At the a constant relaxation time in r²SCAN with spin-orbit coupling level, YCu₃S₃ in R3̄, no. 148 (temperature: 300, doping: 20) shows a constant-relaxation-time thermoelectric power for 10²⁰ electrons/cm³ at 300 K of -199 μV/K and a CRTA Seebeck coefficient α at a p-type carrier density of 10²⁰ cm⁻³ and 300 K of 154 μV/K.

At the a constant relaxation time in r²SCAN level, DyCu3S3 in R-3 (temperature: 300, doping: 20) shows a constant-relaxation-time thermoelectric power for 10²⁰ electrons/cm³ at 300 K of -192 μV/K and a CRTA Seebeck coefficient α at a p-type carrier density of 10²⁰ cm⁻³ and 300 K of 141 μV/K.